First-principles data

GW (G0W0 from r2SCAN) gives RbHgF₂Br (space group P2₁/m, #11) a calculated smallest direct gap of 5.155 eV. SCAN+rVV10 predicts that intermetallic Y₂PtAl (space group P4/mmm, #123) has a density of states within about 0.4 eV of the Fermi level of 0.416 states/eV per atom. r2SCAN+D3(BJ) predicts that a neutral S-on-Se antisite (site 3 of 4) in In5Ga3Se4S4 (space group P1) (32-atom cell) has a mean outward shift of the defect site's first shell of neighbours of -0.029 Å and a largest shift of a host atom of 0.037 Å. GGA-PBEsol predicts that Ga4AlN2P3 (space group R3m) has an elastic constant C33 of 229.8 GPa, an elastic constant C44 of 49.85 GPa, a Poisson's ratio (Hill average) of 0.285, a Vickers hardness (empirical estimate) of 7.820 GPa, a longitudinal speed of sound in a polycrystal of 6.320 km/s and a transverse speed of sound in a polycrystal of 3.467 km/s. SCAN+rVV10 gives Mo3InS3 (space group P63/m) (remark: doubtful: it includes the strain energy of another functional's geometry) a formation energy of -0.6 eV per atom. LAK predicts that a neutral sulfur-on-selenium antisite (SSe) (site 2 of 4) in Ge₆SSe₄Te (space group P3m1, #156) (supercell of 36 atoms) has a calculated widest gap near the Fermi level of 0.448 eV and a calculated gap between filled and empty levels of 0.448 eV. GGA-PBEsol gives the (001) surface of SrPd4Si2 (space group P42/mnm) (7.5 Å film) a work function of 3.7 eV. r2SCAN+rVV10 predicts that a sheet of Sn₃Se₄ (tin selenide) (space group R3̄m, #166) (1L nanosheet) (remark: doubtful) has a density of states within about 0.2 eV of the Fermi level of 0.410 states/eV per atom. GGA-PBEsol gives nickel at the copper position (NiCu) (site 2 of 2) in intermetallic Cu₃Sn (space group I4/mmm, #139) (site fraction 1/24) a substitution energy of -0.5 eV. HSE gives a neutral platinum-on-tin antisite (PtSn) in Pt₂GeSn (space group Pmmn, #59) (supercell of 32 atoms) a density of states within about 0.4 eV of the Fermi level of 0.334 states/eV per atom. PET-OMat-S (machine-learned potential) predicts that intermetallic CrRh₂ (space group P6₃/mmc, #194) (remark: without LO-TO splitting) has a highest zone-center phonon of 318 cm⁻¹. BEEF-vdW gives a neutral niobium vacancy defect (VNb) in intermetallic HfNbMn₂ (space group Fm3̄m, #225) (supercell of 32 atoms) a density of states within about 0.4 eV of the Fermi level of 0.993 states/eV per atom, a spin polarisation near the Fermi level of -44.97 %, a net spin moment of the cell of 9.041 μB and a largest spin moment on one atom of 0.802 μB. GGA-PBEsol gives intermetallic HfCuAl₂ (space group P4/mmm, #123) a density of states within about 0.4 eV of the Fermi level of 0.373 states/eV per atom. DFT-LDA predicts that a neutral S vacancy in PdGeS (space group Pca21) (24-atom cell, from the pure elements) (remark: doubtful: it includes the strain energy of another functional's geometry) has a formation energy of 2.7 eV. r²SCAN gives a (100)-oriented intermetallic Pt₂NiZn surface (space group I4/mmm, #139) (9.7 Å thick film) a mean distance to the nearest neighbour of 2.610 Å, a distance between the film's outermost nuclei of 7.959 Å and a shortest distance between two atoms of 2.588 Å. HSE gives Ba substituting for Sr in Sr2CaO3 (space group P-3m1) (1 in 8) a calculated widest gap near the Fermi level of 4.621 eV and a calculated gap between filled and empty levels of 4.621 eV. GGA-PBEsol gives the (100) surface plane of Na₄InBr₅ (sodium indium bromide) (space group I4/m, #87) (4.8 Å thick film) a calculated smallest direct gap of 1.954 eV. r²SCAN predicts that a neutral tellurium vacancy defect (VTe) in Ba₂SeTe (space group P4/mmm, #123) (supercell of 32 atoms) (remark: doubtful) has a net spin moment of the cell of 0.217 μB and a largest spin moment on one atom of 0.006 μB. GGA-PBEsol gives LaIr4Ge6 (space group I-42m) an elastic constant C33 of 316.1 GPa, an elastic constant C44 of 78.69 GPa, a Poisson's ratio (Hill average) of 0.321, a longitudinal speed of sound in a polycrystal of 4.727 km/s, a transverse speed of sound in a polycrystal of 2.427 km/s and an elastic Debye temperature of 309.1 K. DFT-LDA gives Se substituting for Br in PdBr2 (space group P42/mnm) (12.5% Se) a density of states within about 0.4 eV of the Fermi level of 0.583 states/eV per atom. HISS gives the (010) surface of Cd2Zn3S5 (space group Cm) (5.8 Å film) a calculated smallest direct gap of 3.610 eV. r2SCAN+D3(BJ) gives AlB₇N₄P₄ (space group Cm, #8) a mean spacing of the layers of 13.26 Å. SCAN+rVV10 gives La6AgAuO12 (space group C2/m) a calculated band gap of 1.5 eV. mBEEF gives the (112̄0) surface plane of RbCrSe₂ (rubidium chromium selenide) (space group P3̄m1, #164) (5.7 Å thick film) an ionization energy of 3.8 eV. r2SCAN+SOC predicts that zinc at the aluminum position (ZnAl) in intermetallic Nb₆PtAl (space group Pm3̄, #200) (site fraction 1/4) has a density of states within about 0.4 eV of the Fermi level of 1.088 states/eV per atom. SevenNet-0 (machine-learned potential) predicts that Ba2NiO4 (space group I4/mmm) has an elastic constant C44 of 20.77 GPa and a Poisson's ratio (Hill average) of 0.293. r²SCAN gives a (11-20) film of LaAl₂Ge₂ (lanthanum aluminum germanide) (≈8-Å-thick layer) a calculated band gap of 0.0 eV. HSE gives imiterite (Ag₂HgS₂) a shortest distance between two atoms of 2.381 Å. HSE gives a neutral copper vacancy defect (VCu) in intermetallic Ca₃Pt₃Cu (space group Cmcm, #63) (42-atom supercell, referenced to the pure elements) (remark: doubtful: it includes the strain energy of another functional's geometry) a formation energy of 1.0 eV. HSE12s gives the (100) surface plane of HfTi₂Si₂ (hafnium titanium silicide) (space group P4/mbm, #127) (6.9 Å thick film) a work function of 4.0 eV. DFT-LDA gives a neutral ruthenium vacancy defect (VRu) (14-fold site) in NbRu₃Si₂ (niobium ruthenium silicide) (space group P4/mmm, #123) (supercell of 24 atoms) a density of states within about 0.4 eV of the Fermi level of 0.540 states/eV per atom. GGA-PBEsol predicts that a neutral Pd-on-Sn antisite in Pd2AuSn (space group P4/mmm) (32-atom cell, from the pure elements) has a formation energy of 0.5 eV.